First-principles data

| crystal | symmetry | case | theory | result |
|---|---|---|---|---|
| BaCuP₂O₇ | #2 | inner-shell 1s electrons of O atoms | HSE06 | core-electron binding energy (CEBE) measured from the VB top 527.91 eV |
| half-Heusler NbRuSb | #216 | inner-shell 3d electrons of Sb atoms, reference: antimony, in space group 166 | r²SCAN | core-electron binding energy (CEBE) measured from the VB top 527.62 eV; core-level shift (CLS) -0.58 eV; initial-state contribution to the core-level shift -0.97 eV; final-state relaxation component of ΔBE 0.39 eV |
| B20 RuGe | #198 | inner-shell 3d5/2 electrons of Ru atoms | HSE06 | core-electron binding energy (CEBE) measured from the VB top 278.00 eV |
| rutile GeO₂ | - | inner-shell 1s electrons of O atoms, reference: IrO2, in space group 136 | r²SCAN | core-electron binding energy (CEBE) measured from the VB top 529.40 eV; core-level shift (CLS) -0.60 eV; initial-state contribution to the core-level shift -2.56 eV; final-state relaxation component of ΔBE 1.96 eV |